Formula & Theory & Remark & Result \\
\hline
a-Si0.61Y0.39O1.078N0.484 & r2SCAN+rVV10 & a learned potential made the glass & density 3.78 g/cm³ \\
a-Si0.77Y0.23O1.002N0.589 & r2SCAN & a learned potential made the glass & formation energy -2.350 eV/atom \\